Within r²SCAN on an unrelaxed geometry taken from a crystal, gaseous W2Br8S2 (from the crystal with space group P21/c, 2 formula units per primitive cell) is found to have an energy of the S = 1 state relative to the S = 0 state of 157 kJ/mol, an energy of the S = 2 state relative to the S = 0 state of 311 kJ/mol and an energy of the S = 3 state relative to the S = 0 state of 559 kJ/mol.
Within CCSD(T)//ωB97X-D3(BJ), the gas-phase dissociative ionization e⁻ + Mo(O)H2 → Mo(O)H⁺ + H + 2 e⁻ (remark: not checked against measurements; some of this molecule's thresholds have a large triples correction) is found to have a thermodynamic threshold energy at 0 K of 10.80 eV.
The reaction Ru(tmm)(CO)3 → Ru(tmm)(CO)2* + CO (Ru(tmm)(CO)3 = tricarbonyl(trimethylenemethane)ruthenium) on F-terminated amorphous SiO2 (4.1 F nm⁻²) (lateral cell area: 1.45 nm²) was studied in r²SCAN+rVV10 (remark: this method missed its lab check on barriers; a lower path may exist; one patch of a glass that a learned potential made; the slab has a lower form), where its barrier height measured from the adsorbed state equals 2.12 eV and its saddle-point energy relative to the isolated reactants equals 1.41 eV.
an O vacancy near the interface of amorphous Al2O3 on amorphous InGaZnO4 (2.4 Å into the amorphous InGaZnO4 from interface 1, total charge +2, reaction: H in the O vacancy + H on a nearby anion → the vacancy + H2) was studied in r²SCAN (remark: one path at one site in one model; the reactants have a lower arrangement; not checked against measurements), where its Ea (forward) equals 0.91 eV and its total-energy change from initial to final state equals 0.71 eV.
anatase TiO2 with 1 Y for Ti and 1 interstitial Li in 8 formula units (lowest arrangement found, stress-free, space group P1) was studied in r²SCAN+rVV10 (remark: not checked against measurements), where its average length of the bonds to yttrium equals 2.219 Å, its effective coordination number (ECoN) of Y equals 5.8, its average length of the bonds to titanium equals 1.941 Å, its effective coordination number (ECoN) of Ti equals 5.7, its average length of the bonds to lithium equals 1.931 Å and its effective coordination number (ECoN) of Li equals 5.
Within HSE06//r²SCAN+rVV10, the HBr/α-Al2O3(0001) adsorption system (7.3 molecules nm⁻², initially clean surface) (lateral cell area of 1.37 nm²) (remark: a rebuilt layer, which a real surface needn't reach) is found to have a valence band maximum of the slab's upper half relative to vacuum of -8.13 eV and a LUMO energy of the top half of the slab with respect to the vacuum level of -2.51 eV.
The reaction Si-F + NH3 → Si-NH2 + HF of one molecule with one Si-F bond in amorphous silicon oxyfluoride (SiOF) whose F atomic fraction is 7% (represented by Si36F8O68) (scissile bond 1.58 Å, one site picked for low product energy, Si reaction center bound to 1 F and 3 O, departing F bound to 1 Si) was studied in rev-vdW-DF2 on r²SCAN+rVV10 geometries (remark: barely checked against measurements; the glass is a bond-switching model; probably about 0.2 eV too low, to judge by coupled cluster on molecules), where its reaction barrier measured from the free molecule and the empty glass equals 0.59 eV and its reaction barrier measured from the molecule's most stable state beside the bond equals 0.91 eV.
The reaction C2H2(g) → C2H2* (addition to dangling bonds; one C atom bonds to the bare site) at a bare C atom on diamond (111) (H-terminated apart from the reacting site) (neighbouring C atom carrying H, lateral cell area 0.88 nm²) was studied in ωB97M-V//r²SCAN+rVV10 with a CCSD(T) cluster correction (remark: r2SCAN+rVV10 missed its lab check on barriers), where its ΔE‡ (from the adsorbed state) equals 0.38 eV, its energy of the transition state above the separated reactants equals 0.14 eV, its reverse activation energy equals 1.14 eV and its energetic span δE, max(Ej − Ei) with state j after state i equals 0.38 eV.